Simulation summary

formula	symmetry	method	κ_L along a at 300 K (BTE, r2SCAN) [W m-1 K-1]	lattice thermal cond. κ_latt ∥ b (T = 300 K, r2SCAN, Boltzmann eq.) [W m-1 K-1]	κ_L along c at 300 K (r2SCAN-BTE) [W m-1 K-1]	phonon MFP at 50% of cumulative κ_L at 300 K from the Boltzmann transport equation with r2SCAN [nm]	average lattice thermal conductivity κ_L at 300 K without isotope scattering (Boltzmann transport equation, r2SCAN) [W m-1 K-1]	four-phonon contribution to the total scattering rate of heat-carrying phonons at 300 K (BTE, r2SCAN) [%]
Sr2Zr7O16	R-3	r²SCAN	5.67	5.67	6.72	38.8	6.04	3.6
SrAlSiN3	P21	r²SCAN	19.17	19.03	17.88	238.5	18.40	4.4
CdSbP	C2, monoclinic	r²SCAN+rVV10	3.30	2.16	2.46	55.6	2.59	10.0
AgMg2GaSe4	I-42m, tetragonal	r²SCAN+rVV10	2.44	2.44	2.27	55.9	2.42	24.8